Calculated properties

hexagonal-diamond Ge, under 1.5 GPa pressure | DFT-LDA | enthalpy relative to the diamond structure 14.10 meV/atom